DFT results

compound; case; functional; remark; result
amorphous ternary oxide containing indium and zinc in a mole ratio of 1 to 1; "O atom (neighbours Zn at 2.03 Å (which has 4 O), In at 2.09 Å (5 O), In at 2.23 Å (6 O); 2.93 Å from the defect) at an O vacancy (charge +1; the missing O was bonded to 3 In; nearest metals In at 1.9 Å, In at 2.1 Å, In at 2.7 Å, Zn at 3.0 Å and Zn at 3.3 Å)"; HSE06 on r2SCAN geometries; "not checked against measurements; a learned potential made the glass; this form is never the stable one in HSE06"; "isotropic ¹⁷O hyperfine coupling -33.9 MHz; principal ¹⁷O hyperfine value (smallest in size) -21.4 MHz; principal ¹⁷O hyperfine value (middle in size) -21.7 MHz; principal ¹⁷O hyperfine value (largest in size) -58.6 MHz"
Ni(CH2CHCH2)* → Ni* + CH2CHCH2* on the Ni/Si-terminated NiSi(111) surface; -; harmonic transition-state theory on optB88-vdW//rev-vdW-DF2; "the same calculation in rev-vdW-DF2 missed its lab check on barriers; the saddle has no imaginary mode on a rigid slab"; "log10 of the forward rate constant in s⁻¹ (200 °C) 2.1; log10 of the forward rate constant in s⁻¹ (300 °C) 3.9; log10 of the forward rate constant in s⁻¹ (400 °C) 5.2; log10 of the backward rate constant in s⁻¹ (300 °C, per site at unit coverages) 0.2"
Al(CH3CH(CH2)CH3)2* + TiBr4* → Al(CH3CH(CH2)CH3)2Br* + TiBr3* on the Al-terminated γ-TiAl(110) surface; -; harmonic transition-state theory on optB88-vdW//rev-vdW-DF2; "the same calculation in rev-vdW-DF2 missed its lab check on barriers; the program warned about an electronic state; close to its periodic image, so may depend on the cell's size; a lower minimum lies just before the saddle"; "log10 of the forward rate constant in s⁻¹ (200 °C, per site at unit coverages) 10.3; log10 of the forward rate constant in s⁻¹ (300 °C, per site at unit coverages) 10.8; log10 of the forward rate constant in s⁻¹ (400 °C, per site at unit coverages) 11.0"
amorphous indium gallium zinc oxide with an atomic ratio of In:Ga:Zn = 4:2:3; "In atom (bonded to 6 O; to 5 O without the defect; 2.98 Å from the defect) at interstitial H (charge +1; as a hydroxyl; nearest metals Zn at 2.3 Å, In at 2.6 Å, In at 2.6 Å, Zn at 2.6 Å and In at 3.0 Å)"; HSE06 on r2SCAN geometries; "such values missed their lab check, which had only other elements; a learned potential made the glass; the structure isn't a minimum in HSE06; includes a lasting rearrangement of the glass"; quadrupole coupling C_Q of ¹¹⁵In 330 MHz
aqueous cleavage of the Si-H bond of Si(OSiH3)3-H (a cluster model of silicon's native oxide) by water (helped by F⁻); 1 M etchant, 3 more waters treated explicitly, associative channel; r2SCAN-D4/SMD//B3LYP-D4; "this method missed its lab check; the change with temperature is unreliable"; log10 of the Eyring rate per bond in s⁻¹ (80 °C, 1 mol/L of etchant) 0.5
vitreous MgSiO3; reaction Mg-O + HF → Mg-F + H-O of one molecule with one Mg-O bond, at one 2.02 Å bond picked for a low product, with the attacked Mg bonded to 5 O, and the leaving O to 1 Si and 2 Mg at angles of 91° and 137° to the bond; PBE0-D3(BJ) on r2SCAN+rVV10 geometries; "not checked against measurements; a learned potential made the glass; other bonds change too; the search is unsure in glasses with a metal; counted from a lower form of the glass"; energy of the molecule beside the bond before it reacts (relative to the free gas and the empty glass) -1.04 eV
dissociation of gaseous BH2(CF3) into BH2 and CF3; -; ωB97M-V//ωB97X-D3(BJ); not checked against measurements; bond dissociation energy at 0 K 4.50 eV
4-formula-unit SrTiO3 perovskite supercell with 3 Ba substituted for Sr; lowest arrangement found, (110) film clamped to the lattice of SrRuO3, space group Pmm2, pseudocubic axes a ≤ b, single domain at 0 K and fixed strain; DFT-PBEsol; "the same calculation in r2SCAN+rVV10 missed its lab check; for one orientation of the dopants; the cell is polar, so this may be a frozen ferroelectric's response; omits the quantum motion that keeps real SrTiO3 non-polar"; "mean static permittivity 123; static permittivity normal to the film 51.3; static permittivity along a 60.3; static permittivity along b 60.3; static permittivity along c 249"
the gas-phase dissociation SbO(OH) → SbO + OH; -; PBE0-D3(BJ)//ωB97X-D3(BJ); not checked against measurements; bond dissociation energy at 0 K 3.59 eV
single Mo atom on freestanding 1T-TiS2 monolayer with one S vacancy in the top S layer; at the saddle point for penetration through the sheet; r2SCAN+rVV10; -; deformation energy of the sheet 3.21 eV
Al(hfac) adsorbed on Ir(111); hfac: hexafluoroacetylacetonate; optB88-vdW//rev-vdW-DF2; the same calculation in rev-vdW-DF2 missed its lab check; formation energy (against Al(s), H2O(g), CH4(g), HF(g) and H2(g)) 5.60 eV
gaseous InFI; name: fluoroiodoindium; binary-encounter-Bethe (BEB) theory on Hartree-Fock orbitals with an ωB97M-V threshold; not checked against measurements; "total electron-impact ionization cross section at 10 eV 0.130 Å²; total electron-impact ionization cross section at 12 eV 0.876 Å²; total electron-impact ionization cross section at 15 eV 2.39 Å²; total electron-impact ionization cross section at 20 eV 4.59 Å²; total electron-impact ionization cross section at 30 eV 7.18 Å²; total electron-impact ionization cross section at 50 eV 9.23 Å²"